Calculated properties

## Ag2Bi2SeSF4 [Amm2]
r²SCAN results
remark: doubtful: the cell and its end members may not have kept one structure
ΔH_mix relative to AgBiSF2 (Cmcm) and AgBiSeF2 (Cmcm): 0.963 meV atom⁻¹